Calculated properties

HfSnSe4 in P-3m1
functional: PBE+D3(BJ)
volume: 25.0 Å³ per atom